Formula; Space group; Theory; Result
orthorhombic Ba₂BiAlTe₅; Cmc2₁; r2SCAN+rVV10; "average atomic basin volume of barium from Bader analysis 28.5 Å3; average atomic basin volume of bismuth from Bader analysis 26.7 Å3; average atomic basin volume of aluminum from Bader analysis 9.1 Å3; average atomic basin volume of tellurium from Bader analysis 46.2 Å3"
monoclinic Zr₅TiCo₆; C2/m; DFT-r2SCAN; "average Bader charge of Zr 1.37 e; average Bader charge of Ti 1.30 e; average Bader charge of Co -1.35 e"